HfV3O8 (space group C222) by r²SCAN → formation energy -2.9 eV atom⁻¹
In6N3P2As (space group P3m1) by MACE-MPA-0 (machine-learned potential) → formation energy 0.1 eV atom⁻¹